Simulation summary

* ordered Zr0.75Ti0.25O2 [C222, #21]: DFT (PBE) density 4.496 g/cm3, average distance from each atom to its closest neighbor 2.025 Å, a 5.610 Å, unit-cell edge length b 10.54 Å, c lattice constant 5.618 Å, mean separation ⟨d⟩ between titanium and its 6 closest neighbors 1.997 Å
* La3Al2GaO9 [P-3m1, #164]: DFT (PBE) density 6.666 g/cm3, average distance from each atom to its closest neighbor 2.066 Å, a 5.436 Å, c lattice constant 6.661 Å, mean separation ⟨d⟩ between aluminum and its 6 closest neighbors 1.901 Å, mean separation ⟨d⟩ between gallium and its 6 closest neighbors 1.966 Å
* Hf4Ti2SiGeO16 [Pmmm, #47]: DFT (PBE) density 7.117 g/cm3, average distance from each atom to its closest neighbor 1.935 Å, a 6.188 Å, unit-cell edge length b 6.596 Å, c lattice constant 6.667 Å, mean separation ⟨d⟩ between titanium and its 6 closest neighbors 2.007 Å
* ZrSn3Si4S2O14 [Pm, #6]: r2SCAN meta-GGA density 4.610 g/cm3, average distance from each atom to its closest neighbor 1.734 Å, a 6.118 Å, unit-cell edge length b 6.663 Å, c lattice constant 7.543 Å, conventional-cell β 96.69 °
* Li4Zn4AsP3 [P-43m, #215]: DFT (PBE) density 3.881 g/cm3, average distance from each atom to its closest neighbor 2.505 Å, a 5.804 Å, mean separation ⟨d⟩ between phosphorus and its 8 closest neighbors 2.503 Å, mean separation ⟨d⟩ between arsenic and its 8 closest neighbors 2.545 Å
* Zr2SnSiO8 [P-1, #2]: DFT (PBEsol) density 5.635 g/cm3, average distance from each atom to its closest neighbor 1.908 Å, a 4.713 Å, unit-cell edge length b 5.518 Å, c lattice constant 5.563 Å, mean separation ⟨d⟩ between zirconium and its 6 closest neighbors 2.094 Å
* Co2ZrSi2 [Fmmm]: DFT (PBEsol) density 6.702 g/cm3, average distance from each atom to its closest neighbor 2.350 Å, mean separation ⟨d⟩ between zirconium and its 16 closest neighbors 2.949 Å
* PtCdGa [F-43m, #216]: DFT (PBEsol) density 10.78 g/cm3, average distance from each atom to its closest neighbor 2.662 Å, mean separation ⟨d⟩ between cadmium and its 4 closest neighbors 2.662 Å, mean separation ⟨d⟩ between gallium and its 4 closest neighbors 2.662 Å
* ordered Al0.75Ga0.25P [Pm, #6]: r2SCAN meta-GGA density 2.780 g/cm3, average distance from each atom to its closest neighbor 2.367 Å, a 6.351 Å, unit-cell edge length b 3.863 Å, c lattice constant 6.684 Å, conventional-cell β 90.02 °
* ScInGa2B4N8 [C2, #5]: DFT (PBEsol) density 5.374 g/cm3, average distance from each atom to its closest neighbor 1.703 Å, a 6.154 Å, unit-cell edge length b 7.445 Å, c lattice constant 6.131 Å, conventional-cell β 90.03 °
* Ni3Pt5GeSi3 [Pm, #6]: DFT (PBE) density 12.69 g/cm3, average distance from each atom to its closest neighbor 2.365 Å, a 6.260 Å, unit-cell edge length b 3.636 Å, c lattice constant 7.525 Å, conventional-cell β 90.76 °
* GdCo2Ni3 [Cmmm, #65]: DFT (PBEsol) (remark: not the ground state) density 9.481 g/cm3, average distance from each atom to its closest neighbor 2.447 Å, a 4.698 Å, unit-cell edge length b 8.561 Å, c lattice constant 3.930 Å, mean separation ⟨d⟩ between cobalt and its 6 closest neighbors 2.376 Å